{"compound": "monoclinic HfO2", "space_group": "P21/c", "system": "W on Hf's site next to a vacancy of Hf, charge -3, spin 1/2, about C1 symmetry, nucleus: Hf with 7 O at 2.04 to 2.23 Å, 3.44 Å from the atom with the most spin", "method": "PBEsol on HSE06 geometries", "Voronoi spin population of the atom [electrons]": 0.009}
{"compound": "3C-SiC", "space_group": "F-43m", "system": "interstitial Si, 3C polytype, charge +3, spin 1/2, about C3v symmetry, nucleus: Si with 4 C at 1.81 to 2.01 Å and 1 Si at 2.40 Å, 2.4 Å from the atom with the most spin, mean of 3 alike", "method": "PBEsol on HSE06 geometries", "remark": "the cell is far too small for this state", "Voronoi spin population of the atom [electrons]": 0.024}